Calculated properties

β-Si3N4(0001) slab with 6.0 NH2 and 6.0 NH surface sites per nm², reaction N-SiH2(SiH3)* + NH3 → N-SiH2(NH2)* + SiH4 (co-reactant's ligand exchange; following N-H* + Si3H8 → N-SiH2(SiH3)* + SiH4; the grafted Si is bonded to one NH of the surface), computational cell spanning 1.50 nm^2 by HSE06-D3(BJ)//r2SCAN+rVV10 with a ωB97M-V cluster correction (remark: not checked against measurements) → ΔE_ads of the pre-reaction complex (negative when bound) -0.36 eV, overall reaction energy ΔE (isolated reactants → isolated products) -0.61 eV, energy of the adsorbed products relative to the separated reactants, prior to desorption -0.87 eV, desorption energy of the gas-phase product 0.25 eV
H/Si(110) at a coverage of one H on every top-layer Si atom, etch step (*Si)(*SiH)2SiH + NF2(g) → (*Si)(*SiH)2Si• + NHF2(g) (NF2• taking H), lateral cell size: 1.25 nm² by RPBE//r2SCAN+rVV10 (remark: not checked against measurements) → ΔE_ads prior to reaction (< 0 when bound) 0.08 eV, overall reaction energy (isolated reactants to isolated products) 0.15 eV, ΔE (separated reactants → adsorbed products) 0.18 eV, desorption energy of the gas-phase product -0.03 eV
amorphous SiO2 with 1.4 free OH per nm², ligand transfer O* + TaF5 → O-TaF4* + F*, which hands F to a top Si atom (originally bonded to 4 O), in-plane supercell area: 1.45 nm2 by RPBE//r2SCAN+rVV10 (remark: not checked against measurements; one patch of a glass that a learned potential made; the site is in a strained three-membered ring; the surface is metastable, as it has a lower form) → ΔE_ads before reaction (negative if bound) -0.19 eV, ΔE (separated reactants → product, best site) -1.23 eV
hydroxylated α-Al2O3(0001) with 15.3 bridging OH/nm², reaction O-AlMeCl* + O3 → O-AlCl(CH2-OOOH)* (oxidant's insertion; following O-H* + AlMe2Cl → O-AlMeCl* + CH4; the grafted Al is bonded to one O and two OH of the surface), 1.37 nm² simulation cell by rev-vdW-DF2//r2SCAN+rVV10 (remark: not checked against measurements) → adsorption energy of the reactant before it reacts (negative values mean binding) -0.47 eV, reaction energy from separated reactants to product -2.09 eV
H/Ge(110) at a coverage of one H on every top-layer Ge atom, etch step F2(g) → 2 F (together on the site's own Ge), with the surface's Ge-Ge (the named bond) and Ge-F parted, and Ge-F formed (the first reaction of F2 near the Ge-Ge back bond of (*Ge)(*GeH)2GeF), lateral cell size: 1.36 nm² by RPBE//r2SCAN+rVV10 (remark: not checked against measurements) → ΔE_ads prior to reaction (< 0 when bound) -0.01 eV, product energy relative to the separated reactants -5.55 eV
clean (10-10) surface of InN, reaction N2H4(g) → NH2* + NH2* (dissociative adsorption; NH2 goes to the N atom and NH2 to the In atom) at two bonded surface atoms (bare In and bare N), 1.61 nm² simulation cell by HSE06-D3(BJ)//r2SCAN+rVV10 (remark: not checked against measurements) → adsorption energy of the reactant before it reacts (negative values mean binding) -1.81 eV, reaction energy from separated reactants to product -2.05 eV
hydroxylated wurtzite ZnO(0001) (5.6 bridging OH nm⁻²), reaction O-H* + In(acac)3 → O-In(acac)2* + Hacac (first ligand exchange), 1.08 nm² simulation cell by r2SCAN+rVV10 (remark: not checked against measurements; a bond of the adsorbed molecule has already changed; the polar slab has an unscreened field) → adsorption energy of the reactant before it reacts (negative values mean binding) -2.82 eV